Calculated properties

compound & system & theory & remark & core-level F 1s binding-energy shift (relative to F bonded to W in gaseous WF6, after adding the adsorbate-free surface's work function) [eV] \\
\hline
adsorbate-free cubic-phase TaN(100) with structural distortion & F atom (bonded to W, and to Ta of the surface; F-W 2.10 Å, F-surface Ta 2.13 Å; one of 4 alike) of intact adsorbed WF6, coverage 0.65 per nm² & RPBE ΔSCF on r2SCAN+rVV10 geometries & not checked against measurements; the thin slab distorts; the surface is metastable, as it has a lower form; a lower magnetic state wasn't used; the slab is probably too thin, so it may be 0.4 eV off; a bond of the surface opens & -4.73 \\